{"formula": "Rb2Ga2As2O", "sg": "C2/m", "xc": "HSE06", "average Ga-site bond length (first coordination sphere) [Å]": 1.873}
{"formula": "MgCd2Sc6Ga3", "sg": "C2/m", "xc": "r2SCAN", "average Ga-site bond length (first coordination sphere) [Å]": 3.128}
{"formula": "Ga4NP2As", "sg": "P3m1", "case": "at a pressure of 7.5 GPa", "xc": "r2SCAN", "remark": "doubtful: the result may have an error that comes from the set-up or the analysis", "average Ga-site bond length (first coordination sphere) [Å]": 2.227}
{"formula": "Ga6N3PAs2", "sg": "P3m1", "xc": "r2SCAN", "remark": "doubtful: the result may have an error that comes from the set-up or the analysis", "average Ga-site bond length (first coordination sphere) [Å]": 2.155}
{"formula": "La3Ru2Ga3", "sg": "C2/m", "xc": "r2SCAN", "average Ga-site bond length (first coordination sphere) [Å]": 3.145}
{"formula": "Bi2Ga2Te3S3", "sg": "Pm", "xc": "HSE06+D3", "average Ga-site bond length (first coordination sphere) [Å]": 2.631}